We ran PBEsol on the (001) surface of Mn3Co2 in C2/c (5.8 Å film) (remark: doubtful) and found that its density of states N(E) averaged over approximately E_F ± 0.2 eV is 1.353 states/eV per atom, its spin polarization P close to the Fermi level is -12.57 % and its highest spin moment of any atom is 3.161 μB.
We ran r2SCAN+SOC on the (10-10) YPtSn surface in P-62m (d_slab = 12.9 Å) and found that its density of states N(E) averaged over approximately E_F ± 0.2 eV is 0.473 states/eV per atom.
We ran r2SCAN+SOC on the (110) Hf2CN surface in P4/nmm (d_slab = 4.6 Å) (remark: doubtful) and found that its density of states N(E) averaged over approximately E_F ± 0.2 eV is 0.335 states/eV per atom.
We ran r2SCAN on the (110) MgZrPd2 surface in Fm-3m (d_slab = 11.4 Å) and found that its density of states N(E) averaged over approximately E_F ± 0.2 eV is 0.681 states/eV per atom.
When the (110) Ta2AuAl surface in P4/mmm (d_slab = 6.0 Å) is calculated with PBEsol, the density of states N(E) averaged over approximately E_F ± 0.2 eV is 0.864 states/eV per atom.
We ran HSEsol on the (10-10) surface of V2Mo3Cr4 in P-3m1 (14.5 Å film) and found that its density of states N(E) averaged over approximately E_F ± 0.2 eV is 0.437 states/eV per atom.
When the (110) PdAgZn2 surface in Fm-3m (d_slab = 4.3 Å) is calculated with TM (remark: doubtful), the density of states N(E) averaged over approximately E_F ± 0.2 eV is 0.310 states/eV per atom.
When Hf6AlN in R-3 is calculated with r2SCAN-L, the density of states N(E) averaged over approximately E_F ± 0.2 eV is 0.781 states/eV per atom.
When ZrInSeS in R3m is calculated with r2SCAN+SOC, the density of states N(E) averaged over approximately E_F ± 0.2 eV is 0.468 states/eV per atom and the mean Fermi velocity ⟨v_F⟩ is 4.646 10⁵ m/s.
We ran r2SCAN on the (001) surface of Ca2Pd2Au3 in C2/m (19.2 Å film) and found that its density of states N(E) averaged over approximately E_F ± 0.2 eV is 0.318 states/eV per atom.
When WRu3CoSi5 in P4mm is calculated with PBEsol, the density of states N(E) averaged over approximately E_F ± 0.2 eV is 0.476 states/eV per atom, the polycrystalline shear modulus in the Voigt-Reuss-Hill approximation is 84.98 GPa, the modulus of elasticity (Hill average) is 229.7 GPa, the C11 is 402.5 GPa, the C12 is 195.0 GPa and the C13 is 170.5 GPa.
We ran HSE06 on the (10-10) MgZn2-type CaCd2 surface (d_slab = 10.3 Å) and found that its density of states N(E) averaged over approximately E_F ± 0.2 eV is 0.513 states/eV per atom.
When EuGa2Al2 in I4/mmm is calculated with PBEsol+SOC, the density of states N(E) averaged over approximately E_F ± 0.2 eV is 0.604 states/eV per atom, the highest spin moment of any atom is 6.499 μB and the maximum on-site orbital magnetic moment (absolute value) is 0.270 μB.
We ran LDA on the (111) surface of Fe in Fm-3m (9.8 Å film) and found that its density of states N(E) averaged over approximately E_F ± 0.2 eV is 1.826 states/eV per atom.
We ran r2SCAN on the (10-10) Mg3RuRh2Sn3 surface in P-62m (d_slab = 13.0 Å) and found that its density of states N(E) averaged over approximately E_F ± 0.2 eV is 0.506 states/eV per atom.
When the (0001) surface of Fe2CoNi2 in R-3m (10.1 Å film) is calculated with PBEsol, the density of states N(E) averaged over approximately E_F ± 0.2 eV is 1.195 states/eV per atom, the spin polarization P close to the Fermi level is -48.32 % and the highest spin moment of any atom is 2.426 μB.
We ran vdW-DF2 on the (001) surface of Y2NiAl4Si2 in I4/mmm (9.5 Å film) and found that its density of states N(E) averaged over approximately E_F ± 0.2 eV is 0.745 states/eV per atom.
We ran r2SCAN on the (110) FeCo5Ga4 surface in P4/mmm (d_slab = 6.0 Å) and found that its density of states N(E) averaged over approximately E_F ± 0.2 eV is 0.480 states/eV per atom, its spin polarization P close to the Fermi level is -10.76 % and its highest spin moment of any atom is 3.124 μB.
We ran r2SCAN on the (100) Ni6SnTeSe surface in I4mm (d_slab = 5.6 Å) (remark: doubtful: the cells may differ in a second way, such as a distortion that only some of them made, so their differences needn't come from the stated change) and found that its density of states N(E) averaged over approximately E_F ± 0.2 eV is 0.716 states/eV per atom.
When the (010) TiTaMo4 surface in Cmmm (d_slab = 14.3 Å) is calculated with r2SCAN, the density of states N(E) averaged over approximately E_F ± 0.2 eV is 1.137 states/eV per atom.
When the (11-20) BaSrPtSi surface in R3m (d_slab = 6.4 Å) is calculated with HSE06, the density of states N(E) averaged over approximately E_F ± 0.2 eV is 0.756 states/eV per atom.
We ran r2SCAN+D3(BJ) on W in Pm-3n (remark: doubtful) and found that its density of states N(E) averaged over approximately E_F ± 0.2 eV is 0.282 states/eV per atom.
We ran HSE06 on the (11-20) TiNbMo surface in P3m1 (d_slab = 6.7 Å) and found that its density of states N(E) averaged over approximately E_F ± 0.2 eV is 0.971 states/eV per atom.
When the (110) Heusler MgPd2Sb surface (d_slab = 4.6 Å) is calculated with WC, the density of states N(E) averaged over approximately E_F ± 0.2 eV is 0.440 states/eV per atom.
When NiSnBi in R-3m is calculated with HSE12s, the density of states N(E) averaged over approximately E_F ± 0.2 eV is 0.283 states/eV per atom.
We ran r2SCAN+rVV10 on Nb2Au in P4/nmm and found that its density of states N(E) averaged over approximately E_F ± 0.2 eV is 0.769 states/eV per atom.
We ran PBEsol on the (10-11) Au6Cu7 surface in R-3m (d_slab = 12.6 Å) (remark: doubtful) and found that its density of states N(E) averaged over approximately E_F ± 0.2 eV is 0.336 states/eV per atom.
When the (110) YZrZn2 surface in P4/mmm (d_slab = 9.6 Å) is calculated with r2SCAN+SOC, the density of states N(E) averaged over approximately E_F ± 0.2 eV is 0.859 states/eV per atom.
When the (11-20) Ta4C2N surface in R-3m (d_slab = 4.7 Å) is calculated with BEEF-vdW, the density of states N(E) averaged over approximately E_F ± 0.2 eV is 0.582 states/eV per atom.
When Ta8Au in I4/mmm is calculated with HISS, the density of states N(E) averaged over approximately E_F ± 0.2 eV is 0.551 states/eV per atom.
When Pt2Pd5 in C2/m is calculated with BEEF-vdW, the density of states N(E) averaged over approximately E_F ± 0.2 eV is 1.990 states/eV per atom.
When a film with its surfaces parallel to the (110) planes of Hf2ZnIn (roughly 8 Å in thickness, outermost In sites occupied by Ga) is calculated with LDA, the density of states N(E) averaged over approximately E_F ± 0.2 eV is 0.867 states/eV per atom.